Calculated properties

Ru3Ga (space group I4/mmm); LDA; volume: 13.3 Å³ per atom
FePtNi (space group Imm2), on the lattice of FeCoNi; BLYP; density of states within about 0.2 eV of the Fermi level: 0.863 states/eV per atom; mean Fermi velocity: 3.475 10⁵ m/s; spin polarisation near the Fermi level: -30.55 %; largest spin moment on one atom: 2.663 μB
PbTe, two-dimensional (2D) nanosheet, with the lattice vectors of SnTe; LDA (remark: without LO-TO splitting); top optical phonon: 127 cm⁻¹
TaTi$_{3}$O$_{8}$ (space group Immm); SevenNet-l3i5 (machine-learned potential); shear modulus (Hill average): 93.52 GPa; Young's modulus (Hill average): 244.5 GPa
Ni$_{2}$GeSi (space group P2$_{1}$/m), -0.8% isotropic strain within the (100) plane; PBEsol; density of states within about 0.2 eV of the Fermi level: 0.286 states/eV per atom; mean in-plane stress, positive in tension: -1.454 GPa
H$_{2}$YGaO$_{4}$ (space group Pm); GW (G₀W₀@PBE); computed smallest direct gap: 5.083 eV
SbFeO$_{2}$F$_{2}$ (space group C2/c), P = 6 GPa; LDA; computed band gap: 0.20 eV
Al$_{4}$Ba (space group I4/mmm), +3% isotropic strain within the (001) plane; r²SCAN; volume: 24.5 Å³ per atom
PbGeNAs (space group P3m1); r²SCAN (remark: doubtful); mean Fermi velocity: 10.40 10⁵ m/s
La2TiMnO6 (space group P4/mmm); CHGNet 0.3.0 (machine-learned potential); lowest optical phonon at the zone centre (negative if imaginary): -167.1 cm⁻¹
Si$_{3}$Ge$_{5}$ (space group Pm); HSE06; computed smallest direct gap: 1.008 eV
GaInAs$_{2}$ (space group Cm), Cm atomic arrangement with 44% mixed pairs; r²SCAN; energy relative to the Cm order with 61% unlike pairs: 10.82 meV/atom